First-principles data

LAK on r²SCAN geometries gives a Zn atom (neighbours O at 1.96, 1.98, 1.98, 2.02 and 2.36 Å; nearest metal Ga at 3.07 Å; 2.06 Å from the defect) at an O vacancy with one H 3.6 Å away (charge 0; as H on metal; the missing O was bonded to 2 Ga and 1 Zn; the metals nearest to the vacant site are Ga at 1.6 Å, Ga at 1.8 Å, Zn at 2.1 Å, Ga at 3.2 Å and Ga at 3.3 Å) in amorphous Ga-Zn mixed oxide with a molar Ga-to-Zn ratio of 2:1 (remark: a learned potential made the glass; this form is never the stable one in HSE06) a s-orbital spin population in the atom's PAW sphere of -0.001 electrons, a p spin population ρp inside the atom's PAW sphere of -0.001 electrons and a nd↑ − nd↓ in the atom's PAW sphere of 0.001 electrons.
HSE06 on r²SCAN geometries predicts that an In atom (neighbours O at 2.02, 2.14, 2.21, 2.22, 2.37 and 2.51 Å; nearest metal In at 3.25 Å; 4.41 Å from the defect) at an O vacancy with one H 2.5 Å away (charge 0; as H on metal; the missing O was bonded to 3 In and 1 Zn; the metals nearest to the vacant site are In at 2.0 Å, In at 2.4 Å, In at 2.5 Å, In at 2.5 Å and Zn at 3.7 Å) in amorphous In-Zn mixed oxide with a molar In-to-Zn ratio of 5:1 (remark: a learned potential made the glass; it may ionize in a larger cell; this form is never the stable one in HSE06) has a s-orbital spin population in the atom's PAW sphere of 0.002 electrons, a p spin population ρp inside the atom's PAW sphere of 0.001 electrons and a nd↑ − nd↓ in the atom's PAW sphere of 0.001 electrons.
HSE06 on r²SCAN geometries gives a Ga atom (neighbours O at 1.87, 1.87 and 1.99 Å; nearest metal Ga at 2.82 Å; 1.98 Å from the defect) with the most spin in its sphere at an O vacancy holding one H (charge 0; as H on metal; the missing O was bonded to 2 In and 2 Ga; nearest metals Ga at 2.0 Å, Ga at 2.0 Å, In at 2.5 Å, In at 2.5 Å and In at 3.5 Å) in In-Ga-Zn oxide (amorphous, 2:3:1 metal atomic ratio) (remark: a learned potential made the glass; this form is never the stable one in HSE06) a s-orbital spin population in the atom's PAW sphere of 0.164 electrons, a p spin population ρp inside the atom's PAW sphere of 0.127 electrons and a nd↑ − nd↓ in the atom's PAW sphere of 0.003 electrons.
DFT-r2SCAN gives a Zn atom (neighbours O at 1.93, 1.97 and 2.04 Å; nearest metal Zn at 2.75 Å; 2.04 Å from the defect) at an O vacancy holding one H (charge 0; as H on metal; the missing O was bonded to 4 Zn; nearest metals Zn at 2.0 Å, Zn at 2.0 Å, Zn at 2.1 Å, Zn at 2.3 Å and Zn at 3.5 Å) in amorphous Ga-Zn mixed oxide with a molar Ga-to-Zn ratio of 1:5 (remark: a learned potential made the glass; it may ionize in a larger cell; this form is never the stable one in HSE06) a s-orbital spin population in the atom's PAW sphere of 0.065 electrons, a p spin population ρp inside the atom's PAW sphere of 0.056 electrons and a nd↑ − nd↓ in the atom's PAW sphere of 0.008 electrons.
DFT-r2SCAN gives a Ga atom (neighbours O at 1.82, 1.86 and 1.88 Å; nearest metal Ga at 2.67 Å; 2.57 Å from the defect) with the most spin in its sphere at an O vacancy holding one H (charge 0; as H on metal; the missing O was bonded to 2 Ga and 1 Zn; nearest metals Ga at 1.8 Å, Zn at 2.0 Å, Ga at 2.2 Å, Ga at 2.6 Å and Ga at 2.8 Å) in amorphous Ga-Zn mixed oxide with a molar Ga-to-Zn ratio of 5:1 (remark: a learned potential made the glass; it may ionize in a larger cell; this form is never the stable one in HSE06) a s-orbital spin population in the atom's PAW sphere of 0.089 electrons, a p spin population ρp inside the atom's PAW sphere of 0.084 electrons and a nd↑ − nd↓ in the atom's PAW sphere of 0.016 electrons.
HSE06 on r²SCAN geometries predicts that an In atom (neighbours O at 2.05, 2.10, 2.13, 2.18 and 2.19 Å; nearest metal Zn at 2.99 Å; 4.66 Å from the defect) at an O vacancy holding one H (charge 0; as H on metal; the missing O was bonded to 2 In and 1 Ga; nearest metals Ga at 1.9 Å, In at 2.3 Å, In at 2.4 Å, In at 2.9 Å and Ga at 3.2 Å) in low-density amorphous InGaZnO₄ (5.24 g/cm³) (remark: a learned potential made the glass; this form is never the stable one in HSE06) has a s-orbital spin population in the atom's PAW sphere of 0.004 electrons, a p spin population ρp inside the atom's PAW sphere of 0.001 electrons and a nd↑ − nd↓ in the atom's PAW sphere of 0.000 electrons.
LAK on r²SCAN geometries gives an O atom (neighbours Ga at 1.84 Å (which has 4 O), Ga at 1.85 Å (3 O), Zn at 1.97 Å (4 O); 3.22 Å from the defect) at an O vacancy holding one H (charge 0; as H on metal; the missing O was bonded to 2 Ga and 1 Zn; nearest metals Ga at 1.8 Å, Ga at 1.9 Å, Zn at 2.1 Å, Zn at 3.5 Å and In at 3.7 Å) in In-Ga-Zn oxide (amorphous, 1:4:1 metal atomic ratio) (remark: a learned potential made the glass; it may ionize in a larger cell; this form is never the stable one in HSE06) a s-orbital spin population in the atom's PAW sphere of 0.007 electrons and a p spin population ρp inside the atom's PAW sphere of 0.064 electrons.
LAK on r²SCAN geometries predicts that a Ga atom (neighbours O at 1.86, 1.88 and 1.91 Å; nearest metal Ga at 2.68 Å; 4.28 Å from the defect) with the most spin in its sphere at an O vacancy holding one H (charge 0; as H on metal; the missing O was bonded to 1 Ga and 3 Zn; nearest metals Zn at 1.5 Å, Ga at 2.0 Å, Zn at 2.5 Å, Ga at 3.1 Å and Zn at 3.1 Å) in amorphous In-Ga-Zn oxide (In:Ga:Zn = 1:3:6) (remark: a learned potential made the glass; this form is never the stable one in HSE06) has a s-orbital spin population in the atom's PAW sphere of 0.120 electrons, a p spin population ρp inside the atom's PAW sphere of 0.113 electrons and a nd↑ − nd↓ in the atom's PAW sphere of 0.004 electrons.
DFT-r2SCAN predicts that a Ga atom (neighbours O at 1.84, 1.85 and 1.87 Å; nearest metal In at 2.89 Å; 1.88 Å from the defect) with the most spin in its sphere at an O vacancy with one H 3.4 Å away (charge 0; as H on metal; the missing O was bonded to 2 In and 2 Ga; the metals nearest to the vacant site are Ga at 1.9 Å, In at 2.0 Å, Zn at 2.2 Å, Ga at 2.9 Å and Zn at 3.7 Å) in In-Ga-Zn oxide (amorphous, 3:2:1 metal atomic ratio) (remark: a learned potential made the glass; this form is never the stable one in HSE06) has a s-orbital spin population in the atom's PAW sphere of 0.071 electrons, a p spin population ρp inside the atom's PAW sphere of 0.077 electrons and a nd↑ − nd↓ in the atom's PAW sphere of 0.013 electrons.
DFT-r2SCAN predicts that an In atom (neighbours O at 2.03, 2.10, 2.30 and 2.44 Å; nearest metal In at 2.99 Å; 1.72 Å from the defect) with the most spin in its sphere at an O vacancy with one H 2.1 Å away (charge 0; as H on metal; the missing O was bonded to 2 In, 1 Ga and 1 Zn; the metals nearest to the vacant site are In at 1.7 Å, In at 1.8 Å, Ga at 2.5 Å, Zn at 2.6 Å and Zn at 3.2 Å) in In-Ga-Zn oxide (amorphous, 2:1:3 metal atomic ratio) (remark: a learned potential made the glass; this form is never the stable one in HSE06) has a s-orbital spin population in the atom's PAW sphere of 0.071 electrons, a p spin population ρp inside the atom's PAW sphere of 0.085 electrons and a nd↑ − nd↓ in the atom's PAW sphere of 0.012 electrons.
DFT-r2SCAN predicts that an O atom (neighbours In at 2.12 Å (which has 5 O), In at 2.13 Å (3 O), Zn at 2.19 Å (5 O), In at 2.23 Å (6 O); 2.92 Å from the defect) at an O vacancy with one H 2.7 Å away (charge 0; as H on metal; the missing O was bonded to 3 In; the metals nearest to the vacant site are In at 1.7 Å, Zn at 2.4 Å, In at 2.5 Å, Zn at 2.5 Å and Zn at 3.2 Å) in amorphous In-Zn mixed oxide with a molar In-to-Zn ratio of 2:1 (remark: a learned potential made the glass; the structure isn't a minimum in HSE06; it may ionize in a larger cell; this form is never the stable one in HSE06) has a s-orbital spin population in the atom's PAW sphere of 0.003 electrons and a p spin population ρp inside the atom's PAW sphere of 0.036 electrons.
DFT-r2SCAN gives an O atom (neighbours Zn at 1.90 Å (which has 4 O), Zn at 1.95 Å (4 O), Zn at 1.95 Å (3 O), Zn at 2.11 Å (4 O); 3.54 Å from the defect) at an O vacancy (charge +1; the missing O was bonded to 4 Zn; nearest metals Zn at 1.8 Å, Zn at 2.1 Å, Zn at 3.1 Å, Zn at 3.2 Å and In at 3.4 Å) in In-Ga-Zn oxide (amorphous, 1:1:4 metal atomic ratio) (remark: a learned potential made the glass; it may ionize in a larger cell; this form is never the stable one in HSE06) a s-orbital spin population in the atom's PAW sphere of 0.005 electrons and a p spin population ρp inside the atom's PAW sphere of 0.045 electrons.